Computed values

Al3Hf (space group I4/mmm), carbon in an interstitial position complexed with a vacancy on the aluminum sublattice (C_i–V_Al), vacancy on the 4d Al site, in a hole beside the vacant site, D022 structure / RPBE (remark: not checked against measurements) / formation energy relative to the most stable C site in the extreme Al-rich limit, where a native defect has zero formation energy: 2.21 eV / formation energy relative to the most stable C site in the extreme Hf-rich limit, where a native defect has zero formation energy: 1.49 eV / formation energy above that of the most favorable C site, for chemical potentials at the middle of their allowed range: 1.85 eV
Al5Mo (space group R-3c), rearranged defect that started as C on the Al site, starting from the Al 12c Wyckoff position / DFT-PBEsol (remark: not checked against measurements; a host atom left its site as it relaxed) / formation energy relative to the most stable C site in the extreme Al-rich limit, where a native defect has zero formation energy: 1.33 eV / formation energy relative to the most stable C site in the extreme Mo-rich limit, where a native defect has zero formation energy: 0.62 eV / formation energy above that of the most favorable C site, for chemical potentials at the middle of their allowed range: 0.88 eV
Al3Sc (space group Pm-3m), carbon in an interstitial position complexed with a vacancy on the aluminum sublattice (C_i–V_Al) / DFT-r2SCAN (remark: not checked against measurements) / formation energy relative to the most stable C site in the extreme Al-rich limit, where a native defect has zero formation energy: 1.55 eV / formation energy relative to the most stable C site in the extreme Sc-rich limit, where a native defect has zero formation energy: 0.69 eV / formation energy above that of the most favorable C site, for chemical potentials at the middle of their allowed range: 1.12 eV